{"formula": "Sc12Ni5Sb", "sg": "Immm, #71", "xc": "r²SCAN", "remark": "the magnetic order is undecided", "magnetic moment per atom [μB per atom]": 0.08}
{"formula": "Rb2TeO3", "sg": "C2/m", "xc": "r²SCAN", "magnetic moment per atom [μB per atom]": 0.00}
{"formula": "LaMgAl3", "sg": "I-4m2, #119", "xc": "r²SCAN", "magnetic moment per atom [μB per atom]": 0.00}
{"formula": "Sr2MnZn2As2O2", "sg": "I4/mmm, #139", "xc": "r²SCAN", "remark": "the magnetic order is undecided", "magnetic moment per atom [μB per atom]": 0.54}
{"formula": "TiGeO4", "sg": "I41/amd, #141", "xc": "r²SCAN", "magnetic moment per atom [μB per atom]": 0.00}
{"formula": "Ca4Fe9O17", "sg": "C2, #5", "xc": "r2SCAN+rVV10", "magnetic moment per atom [μB per atom]": 0.47}
{"formula": "TiMo", "sg": "Cmmm, #65", "xc": "revTPSS", "magnetic moment per atom [μB per atom]": 0.00}
{"formula": "RhAsS", "sg": "P213, #198", "xc": "r²SCAN", "magnetic moment per atom [μB per atom]": 0.00}
{"formula": "Ti3P-type Nb3Si", "sg": "P42/n, #86", "xc": "r²SCAN", "magnetic moment per atom [μB per atom]": 0.00}
{"formula": "Sr2La2MgTi3O12", "sg": "P1, #1", "xc": "HSE06", "magnetic moment per atom [μB per atom]": 0.00}
{"formula": "Mg2Si2AsP3", "sg": "C2", "xc": "r²SCAN", "magnetic moment per atom [μB per atom]": 0.00}
{"formula": "scandium tellurate (Sc2TeO6)", "sg": "P42/mnm, #136", "xc": "r²SCAN", "magnetic moment per atom [μB per atom]": 0.00}
{"formula": "Ga5P3Se3", "sg": "Cc", "xc": "r2SCAN+rVV10", "magnetic moment per atom [μB per atom]": 0.00}
{"formula": "NbMoSe4", "sg": "P-6m2, #187", "xc": "rev-vdW-DF2", "magnetic moment per atom [μB per atom]": 0.00}
{"formula": "AgCu6VMo5O24", "sg": "P1, #1", "xc": "r2SCAN+U", "remark": "the magnetic order is undecided", "magnetic moment per atom [μB per atom]": 0.00}
{"formula": "Cs2Re2S5", "sg": "R-3c, #167", "xc": "rev-vdW-DF2", "magnetic moment per atom [μB per atom]": 0.00}